Simulation summary

| crystal | symmetry | case | method | remark | result | experiment |
|---|---|---|---|---|---|---|
| tetragonal Ca<sub>2</sub>SrNAs | #123 | - | PET-MAD-S 1.6+D3(BJ) (machine-learned potential) | - | frequency of the lowest Γ-point optical mode (negative values denote imaginary frequencies) 58.88 cm^-1 | - |
| beta-Sn | #141 | -0.8% biaxial strain in the (100) plane | MACE-MPA-0 (machine-learned potential) | - | frequency of the lowest Γ-point optical mode (negative values denote imaginary frequencies) 46.61 cm^-1 | - |
| rhombohedral Ga<sub>3</sub>BiTe<sub>6</sub> | #160 | - | r²SCAN+rVV10 | - | frequency of the lowest Γ-point optical mode (negative values denote imaginary frequencies) -70.92 cm^-1 | - |
| monoclinic Sr<sub>2</sub>CN<sub>2</sub>ClBr | #8 | - | DFT (PBEsol) | - | frequency of the lowest Γ-point optical mode (negative values denote imaginary frequencies) 79.60 cm^-1; mean electronic dielectric constant ε<sub>∞</sub> 3.325; n<sub>avg</sub> (long-wavelength limit, mean over directions) 1.824 | - |
| tetragonal BiMgRb | #129 | - | DFT (r2SCAN) | - | frequency of the lowest Γ-point optical mode (negative values denote imaginary frequencies) 53.04 cm^-1; mean phonon thermal conductivity κ<sub>ph</sub> at a temperature of 300 K 2.877 W/(m K); lattice contribution to the thermal conductivity normal to the c axis at 300 K 3.774 W/(m K); c-axis lattice thermal conductivity at 300 K 1.081 W/(m K); average lattice thermal conductivity of the isotopically pure crystal at 300 K 2.947 W/(m K) | - |
| rhombohedral Zn<sub>3</sub>Hg<sub>2</sub>Se<sub>4</sub>Te | #160 | -0.5% biaxial strain in the (0001) plane | DFT (r2SCAN) | - | frequency of the lowest Γ-point optical mode (negative values denote imaginary frequencies) 16.61 cm^-1 | - |
| cubic SnPd<sub>2</sub>Mg | #225 | - | hybrid DFT (HSE06) | - | frequency of the lowest Γ-point optical mode (negative values denote imaginary frequencies) 96.32 cm^-1 | - |
| trigonal ordered Cd<sub>0.75</sub>Zn<sub>0.25</sub>Se | #156 | - | DFT (r2SCAN) | - | frequency of the lowest Γ-point optical mode (negative values denote imaginary frequencies) 28.39 cm^-1; mean phonon thermal conductivity κ<sub>ph</sub> at a temperature of 300 K 4.668 W/(m K); lattice contribution to the thermal conductivity normal to the c axis at 300 K 4.702 W/(m K); c-axis lattice thermal conductivity at 300 K 4.600 W/(m K); average lattice thermal conductivity of the isotopically pure crystal at 300 K 4.764 W/(m K) | - |
| tetragonal PbGa<sub>4</sub> | #87 | - | optB88-vdW | doubtful: the pseudopotential, basis or grid may have caused an error | frequency of the lowest Γ-point optical mode (negative values denote imaginary frequencies) 44.23 cm^-1 | - |
| monoclinic Cd<sub>5</sub>ZnMgTe<sub>7</sub> | #8 | at 4 GPa | DFT (PBEsol) | - | frequency of the lowest Γ-point optical mode (negative values denote imaginary frequencies) 18.28 cm^-1 | - |
| monoclinic AuAgPt<sub>8</sub> | #10 | - | DFT (r2SCAN) | - | frequency of the lowest Γ-point optical mode (negative values denote imaginary frequencies) 31.70 cm^-1 | - |
| orthorhombic ZrSi<sub>2</sub>C<sub>3</sub> | #44 | +1.5% uniaxial strain along [010] | DFT (r2SCAN) | - | frequency of the lowest Γ-point optical mode (negative values denote imaginary frequencies) 179.5 cm^-1 | - |
| tetragonal zircon VBiO<sub>4</sub> | - | +2.25% biaxial strain in the (001) plane | DFT (PBEsol) | - | frequency of the lowest Γ-point optical mode (negative values denote imaginary frequencies) 58.18 cm^-1 | - |
| hexagonal ZrC | #191 | on the lattice of ZrO | DFT (PBEsol) | - | frequency of the lowest Γ-point optical mode (negative values denote imaginary frequencies) 96.53 cm^-1 | - |
| C15 Co<sub>2</sub>Ti | - | +5.4% shear strain between [001] and [110] | SG4 | - | frequency of the lowest Γ-point optical mode (negative values denote imaginary frequencies) -57.13 cm^-1 | - |
| Fr2NbOF5 | I4mm | - | PET-MAD-S 1.6 (machine-learned potential) | - | frequency of the lowest Γ-point optical mode (negative values denote imaginary frequencies) 29.09 cm^-1 | - |
| rhombohedral Al<sub>4</sub>Pt<sub>2</sub>Ru | #166 | +2% uniaxial strain along [0001] | PET-OMAD-S (machine-learned potential) | - | frequency of the lowest Γ-point optical mode (negative values denote imaginary frequencies) 95.99 cm^-1 | - |
| KSrRhH6 | F-43m | +3% biaxial strain in the (110) plane | DFT (r2SCAN) | - | frequency of the lowest Γ-point optical mode (negative values denote imaginary frequencies) 104.5 cm^-1; mean electronic dielectric constant ε<sub>∞</sub> 3.332; n<sub>avg</sub> (long-wavelength limit, mean over directions) 1.825 | - |
| RbF2 | I4/mmm | +2% uniaxial strain along [100] | SevenNet-l3i5 (machine-learned potential) | - | frequency of the lowest Γ-point optical mode (negative values denote imaginary frequencies) 110.0 cm^-1 | - |
| R-Nb<sub>2</sub>O<sub>5</sub> | - | -2% uniaxial strain along [010] | DFT (r2SCAN) | - | frequency of the lowest Γ-point optical mode (negative values denote imaginary frequencies) 122.1 cm^-1; mean electronic dielectric constant ε<sub>∞</sub> 4.689; n<sub>avg</sub> (long-wavelength limit, mean over directions) 2.165 | unstrained Nb2O5 (B, C2/c): refractive index = 2.64 (at 632.8 nm) |
| rhombohedral KIBr<sub>2</sub> | #166 | - | PBEsol+D4 | - | frequency of the lowest Γ-point optical mode (negative values denote imaginary frequencies) 30.44 cm^-1; mean electronic dielectric constant ε<sub>∞</sub> 4.222; n<sub>avg</sub> (long-wavelength limit, mean over directions) 2.055; double refraction (n<sub>e</sub> − n<sub>o</sub>) 0.696 | - |
| Ta2AuAl | Cmm2 | - | DFT (PBEsol) | - | frequency of the lowest Γ-point optical mode (negative values denote imaginary frequencies) 53.80 cm^-1; e-ph coupling constant 0.473; electron mean free path λ (300 K) 5.856 nm | - |
| cubic MoBaO<sub>3</sub> | - | -1% uniaxial strain along [001] | PET-OMat-S (machine-learned potential) | - | frequency of the lowest Γ-point optical mode (negative values denote imaginary frequencies) 126.8 cm^-1 | - |
| cubic InIr<sub>4</sub>Y | #216 | - | PET-OMat-S (machine-learned potential) | - | frequency of the lowest Γ-point optical mode (negative values denote imaginary frequencies) -59.11 cm^-1 | - |
| tetragonal SnGaAlMgAs<sub>4</sub> | #82 | at 4 GPa | hybrid DFT (HSE06) | - | frequency of the lowest Γ-point optical mode (negative values denote imaginary frequencies) 68.22 cm^-1 | - |
| VCrIr3Mn3 | P-6m2 | - | DFT (r2SCAN) | doubtful: a missing or small moment may come from starting with too little spin, or none | frequency of the lowest Γ-point optical mode (negative values denote imaginary frequencies) -65.05 cm^-1 | - |
| Be2Zn2Se3Te | R3m | - | PET-MAD-S 1.6 (machine-learned potential) | - | frequency of the lowest Γ-point optical mode (negative values denote imaginary frequencies) 44.19 cm^-1 | - |
| rhombohedral Ga<sub>4</sub>InAsSb<sub>4</sub> | #160 | - | PET-OMat-S (machine-learned potential) | - | frequency of the lowest Γ-point optical mode (negative values denote imaginary frequencies) 28.71 cm^-1 | - |
| tetragonal Al<sub>3</sub>Mn<sub>4</sub>Si | #123 | +0.75% biaxial strain in the (001) plane | MACE-MPA-0 (machine-learned potential) | doubtful: it relaxed to a cell whose proportions differ from the given one's by over 8% | frequency of the lowest Γ-point optical mode (negative values denote imaginary frequencies) 98.05 cm^-1 | - |
| K2SrSiO4 | I-42m | - | DFT (PBEsol) | - | frequency of the lowest Γ-point optical mode (negative values denote imaginary frequencies) 13.32 cm^-1; mean electronic dielectric constant ε<sub>∞</sub> 2.889; n<sub>avg</sub> (long-wavelength limit, mean over directions) 1.700; double refraction (n<sub>e</sub> − n<sub>o</sub>) 0.059 | - |
| cubic NiScLiGe | #216 | - | rVV10 | - | frequency of the lowest Γ-point optical mode (negative values denote imaginary frequencies) 169.9 cm^-1 | - |
| Ta7Mo | Cmmm | -2.4% biaxial strain in the (010) plane, other dimensions held | PET-OMat-S (machine-learned potential) | - | frequency of the lowest Γ-point optical mode (negative values denote imaginary frequencies) 95.97 cm^-1 | - |